Computed values

HfZr$_3$Se$_6$Te$_2$ (No. 156), neutral vacancy on the Se sublattice (VSe) (site 2 of 6), periodic cell with 36 atoms by r²SCAN → N(E) within ~0.4 eV of E$_F$ 0.338 states/eV per atom
CdI2-type HfTe$_2$, substitutional Pb on the Hf site (PbHf), 1-in-9 replacement by r2SCAN+rVV10 → N(E) within ~0.4 eV of E$_F$ 0.302 states/eV per atom
Sc$_3$S$_4$ (No. 65) by r²SCAN → N(E) within ~0.4 eV of E$_F$ 0.284 states/eV per atom
Pt$_2$GaSi (No. 11), neutral vacancy on the Si sublattice (VSi), periodic cell with 32 atoms by r²SCAN → N(E) within ~0.4 eV of E$_F$ 0.289 states/eV per atom
Au2AgIn2Sn (P-4m2), Zn substituting for Au, 1 in 8 by optB88-vdW → N(E) within ~0.4 eV of E$_F$ 0.351 states/eV per atom
Ba$_2$CaPt$_7$Al$_2$ (No. 12) by SG4 → N(E) within ~0.4 eV of E$_F$ 0.391 states/eV per atom
Nb$_4$WC$_2$N$_3$ (No. 156) by TASK → N(E) within ~0.4 eV of E$_F$ 0.295 states/eV per atom
W$_2$Mo$_{13}$ (No. 2), neutral vacancy on the Mo sublattice (VMo) (site 6 of 7), periodic cell with 30 atoms by PBEsol → N(E) within ~0.4 eV of E$_F$ 0.647 states/eV per atom
NiAl$_2$O$_4$ (No. 141), substitutional Sc on the Al site (ScAl), 1-in-8 replacement by LDA → N(E) within ~0.4 eV of E$_F$ 0.447 states/eV per atom, spin polarization near the Fermi level -98.82 %, total spin moment m$_s$ of the cell 7.999 μB, maximum spin magnetic moment on a single atom 1.547 μB
CaIr$_2$Al$_9$ (No. 191), substitutional Cu on the Ir site (CuIr), doped with 25% copper by r²SCAN → N(E) within ~0.4 eV of E$_F$ 0.243 states/eV per atom
Hf$_5$ZrN$_5$ (No. 12) by optPBE-vdW → N(E) within ~0.4 eV of E$_F$ 0.357 states/eV per atom
Y2Pd6Sb3 (P31m) by PBEsol → N(E) within ~0.4 eV of E$_F$ 0.449 states/eV per atom
W$_3$VS$_7$Se (No. 156), substitutional Br on the Se site (Br$_{Se}$), 1-in-4 replacement by rVV10 → N(E) within ~0.4 eV of E$_F$ 0.207 states/eV per atom, spin polarization near the Fermi level -23.29 %, total spin moment m$_s$ of the cell 2.617 μB, maximum spin magnetic moment on a single atom 0.593 μB
orthorhombic GaPd$_{2}$U (Pnma), substitutional niobium on the uranium site, doped with 25% niobium by PBEsol+SOC → N(E) within ~0.4 eV of E$_F$ 1.415 states/eV per atom, total spin moment m$_s$ of the cell 5.042 μB, maximum spin magnetic moment on a single atom 1.630 μB, maximum absolute local orbital moment 2.495 μB
In$_2$Al$_2$NAs$_3$ (No. 38) by r²SCAN → N(E) within ~0.4 eV of E$_F$ 0.156 states/eV per atom
NbReS$_4$ (No. 2), substitutional Ta on the Nb site (TaNb), 1-in-6 replacement by rVV10 (remark: doubtful: the cells may differ in a second way, such as a distortion that only some of them made, so their differences needn't come from the stated change) → N(E) within ~0.4 eV of E$_F$ 0.364 states/eV per atom
Sr$_2$FeNiO$_6$ (No. 225) by HSE06 → N(E) within ~0.4 eV of E$_F$ 0.136 states/eV per atom, maximum spin magnetic moment on a single atom 3.321 μB
PdAu$_6$Al (No. 69) by PBEsol → N(E) within ~0.4 eV of E$_F$ 0.329 states/eV per atom
B$_5$N$_3$As$_2$ (No. 8), substitutional Al on the B site (AlB) (site 3 of 5), doped with 10% aluminum by PBEsol → N(E) within ~0.4 eV of E$_F$ 0.059 states/eV per atom
Pd$_2$Co$_2$Ni$_2$Si$_2$Ge (No. 6) by PBEsol → N(E) within ~0.4 eV of E$_F$ 0.819 states/eV per atom, mixing energy relative to Pd$_2$Co$_2$Ni$_2$Ge$_3$ and Pd$_2$Co$_2$Ni$_2$Si$_3$ in the Amm2 structure -12.54 meV atom⁻¹
Ba$_3$RuFe$_2$O$_9$ (No. 164) by r2SCAN+rVV10 → N(E) within ~0.4 eV of E$_F$ 0.194 states/eV per atom, spin polarization near the Fermi level 34.60 %, maximum spin magnetic moment on a single atom 3.662 μB
Ca$_2$Rh$_4$InSb$_3$ (No. 21), substitutional Cd on the Sb site (CdSb) (5-fold site), 1-in-9 replacement by PBEsol → N(E) within ~0.4 eV of E$_F$ 0.561 states/eV per atom
LuCo3 (C2/m), Ir substituting for Co (site 2 of 3), 1 in 27 by PBEsol → N(E) within ~0.4 eV of E$_F$ 1.299 states/eV per atom, spin polarization near the Fermi level -53.93 %, total spin moment m$_s$ of the cell 31.09 μB, maximum spin magnetic moment on a single atom 1.524 μB
Pd$_3$Au$_4$AgSn$_8$ (No. 164), neutral antisite Ag on the Au sublattice (AgAu) (next to 1 Ag, 1 Pd and 6 Sn), periodic cell with 48 atoms by r2SCAN+D3(BJ)+SOC → N(E) within ~0.4 eV of E$_F$ 0.354 states/eV per atom
Nb$_3$Co$_8$Pt (No. 156), substitutional Ta on the Nb site (TaNb) (next to 12 Co, 1 Nb and 3 Pt), 1-in-9 replacement by PBEsol (remark: not the ground state) → N(E) within ~0.4 eV of E$_F$ 1.311 states/eV per atom, spin polarization near the Fermi level -7.26 %, total spin moment m$_s$ of the cell 5.277 μB, maximum spin magnetic moment on a single atom 0.673 μB
Fe$_2$PdNi$_9$ (No. 123) by r²SCAN → N(E) within ~0.4 eV of E$_F$ 0.777 states/eV per atom, spin polarization near the Fermi level -63.19 %, maximum spin magnetic moment on a single atom 3.173 μB
ScPdAg (Cmcm) by HSE06 → N(E) within ~0.4 eV of E$_F$ 0.378 states/eV per atom
HfZr$_3$InBi (No. 38) by PBEsol → N(E) within ~0.4 eV of E$_F$ 0.875 states/eV per atom, mixing energy relative to Hf$_4$InBi and Zr$_4$InBi in the Cmmm structure 1.730 meV atom⁻¹
Co$_2$AuSe$_4$ (No. 141), substitutional Te on the Se site (TeSe), 1-in-16 replacement by optB88-vdW → N(E) within ~0.4 eV of E$_F$ 0.445 states/eV per atom
RhPt3Zn4 (P4/mmm) by r2SCAN+SOC → N(E) within ~0.4 eV of E$_F$ 0.234 states/eV per atom
Zr$_5$TaN$_6$ (No. 6), substitutional S on the N site (SN) (next to 1 Ta and 5 Zr), 1-in-12 replacement by PBEsol → N(E) within ~0.4 eV of E$_F$ 0.345 states/eV per atom
Ga$_2$Al$_2$N$_3$As (No. 1) by r2SCAN+SOC → N(E) within ~0.4 eV of E$_F$ 0.040 states/eV per atom